## Ra<sub>2</sub>PtScO<sub>6</sub> (space group Fm-3m, No. 225)
r²SCAN results
cell volume per atom: 14.1 Å³ per atom

## PbCeCuSe<sub>4</sub> (space group P2<sub>1</sub>/m, No. 11)
r²SCAN results
cell volume per atom: 24.8 Å³ per atom

## NdBiO4 (space group P2/c)
r²SCAN results
cell volume per atom: 14.2 Å³ per atom

## HfPdAu (space group P4/nmm)
r²SCAN results
cell volume per atom: 17.6 Å³ per atom

## MoSb<sub>2</sub>Se (space group P2<sub>1</sub>/c, No. 14)
r²SCAN results
cell volume per atom: 25.4 Å³ per atom

## KY<sub>2</sub>AgS<sub>4</sub> (space group Cmcm, No. 63)
r²SCAN results
cell volume per atom: 24.0 Å³ per atom

## SrPd<sub>3</sub>Si<sub>2</sub> (space group P6/mmm, No. 191)
r²SCAN results
cell volume per atom: 17.8 Å³ per atom

## CsGa(SO<sub>4</sub>)<sub>2</sub> (space group P-3, No. 147)
r²SCAN results
cell volume per atom: 14.9 Å³ per atom